L21 TiCo2Al by PBEsol+DMFT => largest lasting magnetic moment of any d shell in the paramagnetic regime 0.340 μB, largest instantaneous d-shell magnetic moment 1.582 μB, quasiparticle mass enhancement 1/Z 1.634
BN (boron nitride) (Fmm2), at 2 GPa by r2SCAN+rVV10 => lattice constant a 2.501 angstrom, lattice constant b 6.280 angstrom, unit-cell edge length c 4.320 angstrom, volumetric mass density 2.430 g/cm³, average distance from each atom to its closest neighbor 1.441 angstrom, minimum first-shell distance around N 1.441 angstrom; vs experiment: BN (cubic (c-BN), F-43m) at ambient pressure: density 3.49 g/cm³